Computed values

* ScAlTe2H2 [Pmm2], at p = 8 GPa: vdW-DF-cx N(E) within ~0.2 eV of E_F 0.165 states/eV per atom
* TlSe [F-43m]: DFT (LDA) N(E) within ~0.2 eV of E_F 0.587 states/eV per atom, average band velocity magnitude at E_F 4.801 10⁵ m/s, relative energy vs. the I4/mcm polymorph 194.1 meV/atom
* PdNi3Ge4 [Pm], uniaxial [100] strain of -2.4%, laterally clamped: revPBE N(E) within ~0.2 eV of E_F 0.330 states/eV per atom, E_strained − E_unstrained 5.948 meV/atom, uniaxial stress σ (positive in tension) -5.234 GPa
* TaPtSe4 [P2/m]: DFT (LDA) N(E) within ~0.2 eV of E_F 0.552 states/eV per atom
* PtNiGeSi [Pm], +3% (001) biaxial strain, out-of-plane dimension fixed: DFT-PBE N(E) within ~0.2 eV of E_F 0.361 states/eV per atom, E_strained − E_unstrained 26.07 meV/atom, mean in-plane normal stress in the tension-positive convention 8.913 GPa
* RuNbO4 [Cmmm], at p = 5 GPa: BLYP N(E) within ~0.2 eV of E_F 0.682 states/eV per atom, spin polarization near E_F -20.68 %
* WSi2 (tungsten silicide) [P6/mmm]: PW91 N(E) within ~0.2 eV of E_F 0.425 states/eV per atom, average band velocity magnitude at E_F 8.351 10⁵ m/s
* TaNbW2Mo2 [Amm2], -1.6% (100) biaxial strain: DFT-PBE N(E) within ~0.2 eV of E_F 0.468 states/eV per atom
* CoNiSi2 [P4/mmm], at the lattice parameters of CoPtSi2: DFT-r2SCAN N(E) within ~0.2 eV of E_F 0.357 states/eV per atom, average band velocity magnitude at E_F 4.886 10⁵ m/s, spin polarization near E_F -16.48 %, maximum local spin moment 0.970 Bohr magnetons
* BP (boron monophosphide) [Fm-3m]: PW91 N(E) within ~0.2 eV of E_F 0.370 states/eV per atom, average band velocity magnitude at E_F 11.12 10⁵ m/s
* Ga2NP [P-3m1], on the lattice of Al2NP: LDA (VWN) N(E) within ~0.2 eV of E_F 0.293 states/eV per atom, average band velocity magnitude at E_F 10.09 10⁵ m/s
* C54 titanium disilicide, at p = 4 GPa: DFT-PBEsol N(E) within ~0.2 eV of E_F 0.358 states/eV per atom